DFT results

Compound; Space group; Method; Result
CsPaSe2Cl; P21/m; r2SCAN+rVV10; "average Bader volume of Cs 38.0 Å3; average Bader volume of Pa 21.4 Å3; average Bader volume of Se 38.3 Å3; average Bader volume of Cl 36.6 Å3"
Y3Rh9Sn3Si2; P-62m; DFT (r2SCAN); "average Bader volume of Y 14.0 Å3; average Bader volume of Rh 19.1 Å3; average Bader volume of Sn 17.2 Å3; average Bader volume of Si 11.0 Å3"
CaW(PO4)2; C2/m; r2SCAN+U; "average Bader volume of Ca 12.6 Å3; average Bader volume of W 11.2 Å3; average Bader volume of P 2.8 Å3; average Bader volume of O 15.2 Å3"
C6H4AgN3O3; P21/c; r2SCAN+rVV10; "average Bader volume of Ag 20.4 Å3; average Bader volume of C 9.8 Å3; average Bader volume of O 15.1 Å3; average Bader volume of N 12.6 Å3; average Bader volume of H 5.9 Å3"
Fe4Ir5Zn; P4/mmm; DFT (r2SCAN); "average Bader volume of Fe 9.1 Å3; average Bader volume of Ir 17.6 Å3; average Bader volume of Zn 9.5 Å3"
Rb2K3AgBr6; C2/m; r2SCAN+rVV10; "average Bader volume of Rb 28.2 Å3; average Bader volume of K 22.2 Å3; average Bader volume of Ag 23.0 Å3; average Bader volume of Br 44.5 Å3"
MnIr3; Pmmm; DFT (r2SCAN); "average Bader volume of Mn 9.5 Å3; average Bader volume of Ir 15.5 Å3"
V2MoGe6; C222; DFT (r2SCAN); "average Bader volume of V 10.7 Å3; average Bader volume of Mo 15.3 Å3; average Bader volume of Ge 16.0 Å3"